Computed values

| formula | theory | remark | GB energy [J m⁻²] |
|---|---|---|---|
| Σ97 (5 5 12)[1-10] symmetric tilt grain boundary in bcc W | RPBE | the same calculation in r2SCAN missed its lab check | 1.889 |